First-principles data

crystal & space group & case & method & remark & ²⁹Si a$_{iso}$ [MHz] & anisotropic part b of the silicon-29 hyperfine interaction (where A∥ = a + 2b) [MHz] \\
\hline
4H-silicon carbide & - & vacancy–oxygen defect pair (V$_{Si}$–O$_{i}$), 4H polytype, charge -1, spin 1/2, on the hexagonal site of Si, about Cs symmetry, nucleus: Si with 4 C at 1.84 to 1.90 Å, 1.84 Å from the atom with the most spin & r²SCAN on HSE06 geometries & the isotropic part lacks core polarization & 29.3 & 0.50 \\
diamond cubic Si & Fd-3m & Au on Si's site next to interstitial C, charge 0, spin 3/2, about Cs symmetry, nucleus: Si with 4 Si at 2.34 to 2.36 Å, 3.2 Å from the atom with the most spin, mean of 2 alike & DD-PBE0 on HSE06 geometries & a state with opposed spins is lower; the ground state is unsure; the isotropic part lacks core polarization & -11.1 & -1.45 \\
β-silicon nitride & - & tantalum at an interstitial site (Ta$_{i}$), charge 0, spin 1/2, about S6 symmetry, nucleus: Si with 4 N at 1.73 to 1.74 Å, 5.36 Å from the atom with the most spin, mean of 6 alike & PBEsol on HSE06 geometries & the isotropic part lacks core polarization & -0.75 & -0.09 \\
alpha-quartz silicon dioxide & - & carbon at an interstitial site (C$_{i}$), charge -1, spin 1/2, about C1 symmetry, nucleus: Si with 3 O at 1.62 to 1.63 Å and 1 C at 1.81 Å, 1.81 Å from the atom with the most spin, mean of 2 alike & r²SCAN on HSE06 geometries & the isotropic part lacks core polarization & 44.9 & -3.12 \\
sinoite (disilicon dinitride oxide) & - & aluminum–hydrogen defect pair (Al$_{Si}$–H$_{i}$), charge +1, spin 1/2, about C1 symmetry, nucleus: Si with 1 O at 1.60 Å and 3 N at 1.70 to 1.77 Å, 1.77 Å from the atom with the most spin & DD-PBE0 on HSE06 geometries & the isotropic part lacks core polarization & 25.5 & -0.21 \\